KF [Fm-3m], (001) surface, 5.3 Å film by GGA-PBEsol → mean nearest-neighbour distance 2.594 angstrom, slab thickness d between the centres of the outermost atoms 2.639 angstrom, minimum atomic pair distance r_min 2.594 angstrom
Al3 Ni1 Pt1, (11-20) film, about 8 Å thick, with Co for the outermost Al by GGA-PBE → mean nearest-neighbour distance 2.399 angstrom, distance between the outermost atomic planes 6.012 angstrom, shortest interatomic distance between a substituted site and the remainder of the film 2.353 angstrom
Li1 Mg2 Sn1 [Cm], (010) surface plane, 6.5 Å film by LDA → mean nearest-neighbour distance 2.914 angstrom, slab thickness d between the centres of the outermost atoms 4.869 angstrom, minimum atomic pair distance r_min 2.854 angstrom
Pt3 W1 [I4/mmm], (100) surface plane, 7.8 Å film by GGA-PBE → mean nearest-neighbour distance 2.649 angstrom, slab thickness d between the centres of the outermost atoms 5.963 angstrom, minimum atomic pair distance r_min 2.584 angstrom
Cu1 Ni3 Sn2 [P-6m2], (11-20) surface plane, 4.3 Å film by GGA-PBE → mean nearest-neighbour distance 2.569 angstrom, slab thickness d between the centres of the outermost atoms 2.996 angstrom, minimum atomic pair distance r_min 2.530 angstrom
CuInP2Se6 [P-31c], sheet, 1 layer by PBE+D3(BJ) → mean nearest-neighbour distance 2.316 angstrom, distance between the outermost atomic planes 3.427 angstrom, cell length a 6.360 angstrom
alpha-Zr [P63/mmc], (11-20) surface, 6.4 Å film by r²SCAN (remark: doubtful: the cell's symmetry or starting geometry may have kept it from a lower structure) → mean nearest-neighbour distance 2.994 angstrom, slab thickness d between the centres of the outermost atoms 4.586 angstrom, minimum atomic pair distance r_min 2.970 angstrom
Cd1 Mg1 S1 Te1 [P3m1], (11-20) surface plane, 4.3 Å film by GGA-PBEsol → mean nearest-neighbour distance 2.486 angstrom, slab thickness d between the centres of the outermost atoms 3.037 angstrom, minimum atomic pair distance r_min 2.378 angstrom
Bi2 Ge1 Te4 [R-3m], sheet, 1 layer by rev-vdW-DF2 → mean nearest-neighbour distance 3.033 angstrom, distance between the outermost atomic planes 11.06 angstrom, cell length a 4.331 angstrom
O2 Sn1 [P3221], (0001) surface plane, 10.6 Å film by GGA-PBE → mean nearest-neighbour distance 1.958 angstrom, slab thickness d between the centres of the outermost atoms 8.166 angstrom, minimum atomic pair distance r_min 1.933 angstrom
Fe1 Ge4 Mn1, (100) film, about 9 Å thick, with Pb for the outermost Ge by GGA-PBE → mean nearest-neighbour distance 2.527 angstrom, distance between the outermost atomic planes 9.040 angstrom, shortest interatomic distance between a substituted site and the remainder of the film 2.783 angstrom
Pt1 Si2 Ti1 [Pmn21], (100) surface plane, 8.0 Å film by GGA-PBEsol → mean nearest-neighbour distance 2.499 angstrom, slab thickness d between the centres of the outermost atoms 6.251 angstrom, minimum atomic pair distance r_min 2.455 angstrom
Al1 B1 N2 [P3m1], (11-20) surface plane, 4.3 Å film by GGA-PBE → mean nearest-neighbour distance 1.578 angstrom, slab thickness d between the centres of the outermost atoms 3.074 angstrom, minimum atomic pair distance r_min 1.430 angstrom
α-quartz GeO2 [P3121], (0001) surface plane, 9.4 Å film by LDA → mean nearest-neighbour distance 1.732 angstrom, slab thickness d between the centres of the outermost atoms 7.265 angstrom, minimum atomic pair distance r_min 1.711 angstrom
Ge2STe [Cm], (010) surface, 6.1 Å film by GGA-PBE → mean nearest-neighbour distance 2.508 angstrom, slab thickness d between the centres of the outermost atoms 4.200 angstrom, minimum atomic pair distance r_min 2.213 angstrom
Pd1 Pt1 Te4 [P21/c], (010) surface plane, 9.9 Å film by GGA-PBEsol → mean nearest-neighbour distance 2.679 angstrom, slab thickness d between the centres of the outermost atoms 8.391 angstrom, minimum atomic pair distance r_min 2.655 angstrom
Mo1 O6 W1 [Pmn21], sheet, 1 layer by rev-vdW-DF2 → mean nearest-neighbour distance 1.787 angstrom, distance between the outermost atomic planes 6.371 angstrom, cell length a 3.724 angstrom, cell parameter along the b axis 3.824 angstrom
NbIr3, (111) film, about 9 Å thick, with Rh for the outermost Ir by GGA-PBE → mean nearest-neighbour distance 2.638 angstrom, distance between the outermost atomic planes 6.671 angstrom, shortest interatomic distance between a substituted site and the remainder of the film 2.611 angstrom
α-Ta2C, (10-10) surface plane, 13.5 Å film by GGA-PBE → mean nearest-neighbour distance 2.168 angstrom, slab thickness d between the centres of the outermost atoms 12.17 angstrom, minimum atomic pair distance r_min 2.104 angstrom
Hf1 Sn2, (0001) film, about 13 Å thick, with Pb for the outermost Sn by GGA-PBEsol → mean nearest-neighbour distance 2.943 angstrom, distance between the outermost atomic planes 10.70 angstrom, shortest interatomic distance between a substituted site and the remainder of the film 3.159 angstrom
PtTe [P63/mmc], (10-10) surface, 7.3 Å film by GGA-PBEsol → mean nearest-neighbour distance 2.742 angstrom, slab thickness d between the centres of the outermost atoms 5.805 angstrom, minimum atomic pair distance r_min 2.734 angstrom
GaSe [P-6m2], sheet, 2 layers by PBE+D3(BJ) → mean nearest-neighbour distance 2.462 angstrom, distance between the outermost atomic planes 12.76 angstrom, average spacing between adjacent layers 7.947 angstrom
Ir2 Ni1 [P-3m1], (0001) surface plane, 6.4 Å film by GGA-PBE → mean nearest-neighbour distance 2.571 angstrom, slab thickness d between the centres of the outermost atoms 4.090 angstrom, minimum atomic pair distance r_min 2.571 angstrom
L10 NiFe, (101) surface plane, 4.1 Å film by GGA-PBE → mean nearest-neighbour distance 2.422 angstrom, slab thickness d between the centres of the outermost atoms 2.026 angstrom, minimum atomic pair distance r_min 2.413 angstrom
S4 Se1 Zn5 [R3m], (11-20) surface plane, 3.9 Å film by GGA-PBE → mean nearest-neighbour distance 2.282 angstrom, slab thickness d between the centres of the outermost atoms 2.596 angstrom, minimum atomic pair distance r_min 2.265 angstrom
Cd1 S1 Se1 Zn1 [P3m1], (11-20) surface plane, 8.2 Å film by GGA-PBE → mean nearest-neighbour distance 2.397 angstrom, slab thickness d between the centres of the outermost atoms 6.578 angstrom, minimum atomic pair distance r_min 2.270 angstrom
CrVO4-III, (110) surface plane, 13.8 Å film by GGA-PBEsol → mean nearest-neighbour distance 1.736 angstrom, slab thickness d between the centres of the outermost atoms 12.09 angstrom, minimum atomic pair distance r_min 1.664 angstrom
ε-TaN [P-62m], (10-10) surface plane, 7.5 Å film by GGA-PBEsol → mean nearest-neighbour distance 2.076 angstrom, slab thickness d between the centres of the outermost atoms 5.589 angstrom, minimum atomic pair distance r_min 2.042 angstrom
AuIn4 [C2/m], (100) surface, 12.3 Å film by GGA-PBEsol → mean nearest-neighbour distance 2.894 angstrom, slab thickness d between the centres of the outermost atoms 11.57 angstrom, minimum atomic pair distance r_min 2.750 angstrom
Co2 Fe2 Ni1 [C2/m], (001) surface plane, 16.4 Å film by GGA-PBE → mean nearest-neighbour distance 2.461 angstrom, slab thickness d between the centres of the outermost atoms 15.08 angstrom, minimum atomic pair distance r_min 2.449 angstrom
Sn4C3Ge [R3m], (11-20) surface, 3.8 Å film by GGA-PBE → mean nearest-neighbour distance 2.162 angstrom, slab thickness d between the centres of the outermost atoms 3.536 angstrom, minimum atomic pair distance r_min 2.075 angstrom
In2GaAs3, (11-20) film, about 11 Å thick ({110} on the underlying cubic axes), with Sb for the outermost As by GGA-PBE → mean nearest-neighbour distance 2.583 angstrom, distance between the outermost atomic planes 9.783 angstrom, shortest interatomic distance between a substituted site and the remainder of the film 2.626 angstrom